Computed values

α-cristobalite SiO₂(101) surface with 4.9 single silanol groups per nm², band of the O-H stretch of weakly hydrogen-bonded OH bonded to Si (the lower in wavenumber of 2 such; 2 modes per cell) at the reacting site before the step O-H* + SiMe3Cl → O-SiMe2Cl* + CH4, simulation cell of 1.6 nm² by rev-vdW-DF2 (remark: such values missed their lab check in r2SCAN+rVV10) → intensity-weighted ⟨ν̃_harm⟩ 3539 cm-1
polar orthorhombic hafnium(IV) oxide (space group Pca2₁, no. 29), O-site vacancy next to a substitutional N impurity at the O site (VO–NO), charge +3, at a 3-fold site of O, C1 symmetry, local vibrational mode: the only one, mainly a stretch of O-N by r2SCAN (remark: its lab check passed, but had no case like this; may lie within the host's longitudinal optical band) → harmonic frequency 830 cm-1, harmonic wavenumber after ¹⁴N → ¹⁵N isotopic substitution at the defect N atom 816 cm-1, harmonic frequency ω with an O atom 1.52 Å away from the defect's N labeled as ¹⁸O instead of ¹⁶O 813 cm-1
bare Mo(110) surface, band of the bend of SiH bonded to four Mo (the lower in wavenumber of 2 such; one mode per cell) at the reacting site after the step SiH2Cl* → SiH2* + Cl* (earlier: SiH2Cl2 dissociates at its bond to Cl), simulation cell of 1.1 nm² by r2SCAN+rVV10 (remark: such values missed their lab check in r2SCAN+rVV10; the product may have lower forms) → harmonic vibrational frequency 461 cm-1, harmonic band position after H → D exchange 334 cm-1
m-zirconium(IV) oxide, substitutional Li impurity at the Zr site (LiZr), charge -1, C1 symmetry, local vibrational mode: the only one, mainly a stretch of O-O by HSE06 at r2SCAN's lattice (remark: its lab check passed, but had no case like this) → harmonic frequency 951 cm-1
C (space group Fd-3m), B on C's site next to Mg on C's site, charge 0, Cs but nearly C3v symmetry, local vibrational mode: the 2nd highest of 2 by PBEsol at r2SCAN's lattice → harmonic frequency 1358 cm-1
a-InGaZnO₄ (6.9 OH/nm²), band of the bend of OH bonded to Ga (one mode per cell) at the reacting site after the step O-SiH3* + H2O → O-SiH2(OH)* + H2 (earlier: SiH3(NiPr2) binds at O-H and loses NiPr2 as HNiPr2), simulation cell of 1.2 nm² by r2SCAN+rVV10 (remark: such values missed their lab check in r2SCAN+rVV10; one small patch, and a learned potential made the glass; the product may have lower forms) → harmonic vibrational frequency 836 cm-1
4H-carborundum, substitutional B impurity at the Si site next to a substitutional B impurity at the Si site (BSi–BSi), 4H polytype, charge 0, C1 symmetry, local vibrational mode: the highest of 4, mainly a stretch of C-B by PBEsol at r2SCAN's lattice (remark: may lie within the host's longitudinal optical band) → harmonic frequency 952 cm-1
bare Ir(111), band of the symmetric C-H stretch of CH3 bonded to C (the higher in wavenumber of 2 such; one mode per cell) at the reacting site after the step ZnEt2 → ZnEt* + Et*, 1.0 nm² cell by rev-vdW-DF2 (remark: such values missed their lab check in r2SCAN+rVV10; the product may have lower forms) → harmonic vibrational frequency 2906 cm-1
Ge(100)-(2×1), with one H on each dimer atom, band of the rock of CH3 bonded to Si (the 3rd highest in wavenumber of 3 such; one mode per cell) at the reacting site after the step Ge-H* + SiMe3(NMe2) → Ge-SiMe3* + HNMe2, 1.3 nm² cell by r2SCAN+rVV10 (remark: the product may have lower forms) → harmonic vibrational frequency 676 cm-1, harmonic band position after H → D exchange 509 cm-1
w-aluminium nitride, substitutional Si impurity at the Al site next to a substitutional Hf impurity at the Al site (SiAl–HfAl), charge 0, C1 symmetry, local vibrational mode: the only one, mostly of atoms other than the defect's Si, in a phonon gap by r2SCAN (remark: its lab check passed, but had no case like this) → harmonic frequency 599 cm-1, harmonic wavenumber for ²⁸Si → ³⁰Si isotopic substitution at the Si atom of the defect 598 cm-1
wurtzite GaN (space group P63mc), interstitial N next to interstitial N, charge 0, C1 symmetry, local vibrational mode: the 7th highest of 7 found about its light atoms, mostly of atoms other than the defect's N and N, in a phonon gap by r2SCAN (remark: its lab check passed, but had no case like this) → harmonic frequency 368 cm-1, harmonic LVM frequency (defect nitrogen pair as ¹⁵N¹⁵N instead of ¹⁴N¹⁴N) 368 cm-1, harmonic frequency with ¹⁵N substituted for ¹⁴N at an N site 1.36 Å from the defect N atom 363 cm-1
bare Ru(0001), band of the skeletal bend at CH bonded to two C and Ru (mixed with the skeletal bend at CH bonded to two C and two Ru; antisymmetric Ru-C stretch of CH bonded to two C and Ru; the 4th highest in wavenumber of 4 such; one mode per cell) at the reacting site after the step RuCp2 → C10H9Ru* + H* (RuCp2 dissociates at a C-H bond of a ring), 1.0 nm² cell by r2SCAN+rVV10 (remark: such values missed their lab check in r2SCAN+rVV10; the product may have lower forms) → harmonic vibrational frequency 568 cm-1, harmonic band position after H → D exchange 515 cm-1
zircon (ZrSiO₄), H interstitial defect next to an O-site vacancy (Hᵢ–V_O), charge -3, C1 symmetry, local vibrational mode: the 2nd highest of 3 by r2SCAN → harmonic frequency 1229 cm-1
bixbyite diindium trioxide, substitutional Si impurity at the In site next to a substitutional Ge impurity at the In site (SiIn–GeIn), charge +2, C1 symmetry, local vibrational mode: the 3rd highest of 5 found about its light atoms by RPBE at r2SCAN's lattice (remark: its lab check passed, but had no case like this) → harmonic frequency 711 cm-1
amorphous Si3N4 with 4.3 NH2 and 4.3 NH per nm², band of the symmetric N-C stretch of CH3 bonded to N (the lower in wavenumber of 2 such; one mode per cell) at the reacting site after the step N-H* + Hf(NMe2)4 → N-Hf(NMe2)3* + HNMe2, 1.2 nm² cell by r2SCAN+rVV10 (remark: such values missed their lab check in r2SCAN+rVV10; one small patch, and a learned potential made the glass; the product may have lower forms) → harmonic vibrational frequency 894 cm-1, harmonic band position after H → D exchange 797 cm-1
hydroxylated α-Al₂O₃(0001) surface with 15.3 bridging OH groups per nm², band of the umbrella of CH3 bonded to Si (2 modes per cell) at the reacting site after the step O-H* + O-SiMe2(NMe2)* → (O)2SiMe2* + HNMe2 (earlier: SiMe2(NMe2)2 binds at O-H and loses NMe2 as HNMe2), simulation cell of 1.4 nm² by r2SCAN+rVV10 (remark: such values missed their lab check in r2SCAN+rVV10; the product may have lower forms) → intensity-weighted ⟨ν̃_harm⟩ 1262 cm-1, harmonic band position after H → D exchange 1004 cm-1